Computed values

Zr4AuGa [P4/mcc, No. 124], neutral Ga self-interstitial, 24-atom supercell, elemental reference states
functional: LDA
remark: doubtful: it includes the strain energy of another functional's geometry
defect formation enthalpy ΔHf: 0.38 eV

Zr3AlS [Cmcm, No. 63], neutral Zr vacancy defect (15-fold site), 30-atom supercell, elemental reference states
functional: HSE06
remark: doubtful: it includes the strain energy of another functional's geometry
defect formation enthalpy ΔHf: 3.07 eV

Sc3Ga3Al2N8 [Cmm2, No. 35], neutral Ga vacancy defect (site 2 of 2), 32-atom supercell, elemental reference states
functional: r2SCAN
remark: doubtful
defect formation enthalpy ΔHf: 7.10 eV

SrCaHf2O6 [Imm2], neutral O interstitial, 30-atom cell, from the pure elements
functional: HSE06
remark: doubtful: it includes the strain energy of another functional's geometry
defect formation enthalpy ΔHf: 1.02 eV

Ga2AlN3 [Cc], neutral Ga vacancy (site 1 of 2), 36-atom cell, from the pure elements
functional: r2SCAN
defect formation enthalpy ΔHf: 7.48 eV

Ag3Ni3TeO8 [C2/m], neutral O vacancy (next to 2 Ni and 1 Te), 30-atom cell, from the pure elements
functional: r2SCAN
defect formation enthalpy ΔHf: 2.26 eV

ScBiRu2O6 [R3], neutral O vacancy (3-fold site), 30-atom cell, from the pure elements
functional: PBEsol
remark: doubtful: it relaxed to a cell whose proportions differ from the given one's by over 8%
defect formation enthalpy ΔHf: 3.30 eV

TiRuNiAl [F-43m, No. 216], neutral Ti antisite on the Ni site, 32-atom supercell, elemental reference states
functional: HSE06
remark: doubtful: it includes the strain energy of another functional's geometry
defect formation enthalpy ΔHf: 0.63 eV